| Formula | Space group | System | Functional | Remark | Result | expt. |
|---|---|---|---|---|---|---|
| Al2As3Ga2P | Amm2 | - | PET-OMAD-S (machine-learned potential) | - | cell volume per atom 22.2 Å³ per atom | - |
| Mg2SeTe3Zn2 | R3m | - | DFT (PBEsol) | - | E_form -0.63 eV/atom | - |
| MgSnAs2 | R3m | (11-20) surface, 6.5 Å film | DFT (PBE) | - | specific surface energy 0.51 J/m2 | - |
| GaInS2 | P6_3mc | ultrathin sheet, 1 ML | r2SCAN meta-GGA | doubtful | ionisation energy 6.48 eV | - |
| CdMgS4Zn2 | P3m1 | - | PET-MAD-S 1.6 (machine-learned potential) | without LO-TO splitting | maximum zone-center phonon frequency (no LO-TO splitting) 382 cm^-1 | - |
| PPd3 | Pnma | (010) slab, 7.4 Å thin film | DFT (PBEsol) | - | theoretical energy band gap 0.00 eV | bulk PPd3 (Fe3C type, oP16, Pnma): band gap 0 eV (a metal, no gap) |
| BGaNSb | P3m1 | (11-20) slab, 5.2 Å thin film | vdW-DF-cx | doubtful: it includes the strain energy of another functional's geometry | specific surface energy 0.54 J/m2 | - |
| F2Sn | P4_12_12 | (001) slab, 8.5 Å thin film | DFT (PBEsol) | - | theoretical energy band gap 3.87 eV | - |